Calculated properties

We ran HSE06 on r2SCAN geometries on a Ga atom (bonded to 4 O; 3.72 Å from the defect) at interstitial H (charge +1; as a hydroxyl; nearest metals In at 2.3 Å, In at 2.5 Å, In at 2.6 Å, Zn at 2.7 Å and In at 2.8 Å) in amorphous In-Ga-Zn-O (In:Ga:Zn = 3:2:1) (remark: such values missed their lab check; a learned potential made the glass) and found that its quadrupole coupling C_Q of ⁷¹Ga is 16.2 MHz.

We ran r2SCAN on Zn migration by the vacancy mechanism in PtAl2 (Fm-3m) (on Al's site, paired with a vacancy of Al) and found that its Bader charge of Zn (at the transition state) is 0.37 e, its magnetic moment of Zn (at the transition state) is 0 μB, its relaxation volume (at the transition state) is -4.2 Å³, its shortest Zn-Pt distance (at the transition state) is 2.57 Å and its shortest Zn-Al distance (at the transition state) is 2.87 Å.